First-principles data

Q: What does DFT (PBE) give for W<sub>2</sub>Mo<sub>2</sub>Se<sub>7</sub>Te (Pm, no. 6)?
A: The calculated largest E<sub>g</sub> near the Fermi energy is 0.878 eV and the calculated gap between the highest occupied and lowest unoccupied levels is 0.878 eV.

Task: estimate the DFT (LDA) result for the (100) surface of FeCoNi (Imm2) (3.6 Å film) (remark: doubtful).
Answer: total magnetic moment per atom 1.69 μ_B/atom

Task: estimate the DFT (PBE) result for CoPd3N (P4/mmm).
Answer: ρ 9.971 g/cm^3, average nearest-neighbour interatomic distance 2.133 Å, mean bond length at the Co site for 2-fold coordination 1.817 Å and mean bond length at the Pd site for 2-fold coordination 2.344 Å

Task: estimate the SevenNet-0 (machine-learned potential) result for InGaPSb (P3m1, no. 156).
Answer: formation energy per atom -0.13 eV per atom